Computed values

r2SCAN+rVV10 predicts that monoclinic Be3 Cd4 S8 Zn1 [Pc] has a calculated bandgap of 2.72 eV. G0W0@r2SCAN predicts that tetragonal Al7 As2 Cs1 Sb4 Te2 [I-4m2] has a calculated Eg (G0W0) of 1.97 eV. DFT-r2SCAN gives monoclinic Al2 Fe1 Os1 Ta2 (100) [P21/m] a work function Φ of 4.37 eV. r2SCAN+rVV10 predicts that triclinic H4 K1 N6 Na1 O18 [P1] has a V/N of 11.9 A^3/atom.